Crystal; Space group; System; Method; Remark; Result
BiSO₃F; P2₁/m; electron transport; r²SCAN+SOC; -; "peak τ-scaled power factor σS²/τ at room temperature 8.4 ×10¹⁰ W/(m K² s); peak τ-scaled power factor σS²/τ at 600 K 24 ×10¹⁰ W/(m K² s); peak τ-scaled power factor σS²/τ at 900 K 40 ×10¹⁰ W/(m K² s)"
CdSiAsP; I212121; -; r²SCAN+SOC; -; undoped Seebeck coefficient at 900 K -283 μV K⁻¹
SnLi₂F₆; P4₂/mnm; 300 K; DFT-r2SCAN; -; "cubic anharmonicity of the forces at classical thermal amplitudes as a percentage of the harmonic term 20; four-phonon scattering as a percentage of all scattering of heat-carrying phonons 12; percentage contribution of tunneling to thermal conductivity 17"
Ti₂PbO₆; C2/m; -; r²SCAN+SOC; The undoped crystal's own electrons and holes change the coefficient by 10 μV/K or more up to 10¹⁸ per cm³ at 900 K, and the second set's often at heavier doping and lower temperature too. Those values hang on the gap, and on giving electrons and holes the same relaxation time. r2SCAN usually makes a gap too narrow. HSE06 gives these bands a gap of 2.24 eV; undoped Seebeck coefficient α at 900 K (scattering rate ∝ DOS) -779 μV K⁻¹